Computed values

* CdSe (cadmium selenide), slab model of the (110) surface, thickness ≈ 8 Å, S substituted for the outermost Se: PBE+SOC ionization potential 5.0 eV
* CuZr2 (I4/mmm), (001) surface, 22.1 Å film: WC density of states within about 0.2 eV of the Fermi level 1.125 states/eV per atom
* Hf3WC4 (P4/mmm): DFT (r2SCAN) density of states within about 0.4 eV of the Fermi level 0.309 states/eV per atom
* ferroelectric LiNbO3 (R3c), (11-20) surface, 10.3 Å film: HSE06@PBE calculated band gap 5.1 eV [experiment: bulk LiNbO3 (trigonal, R3c): band gap = 4.0 eV]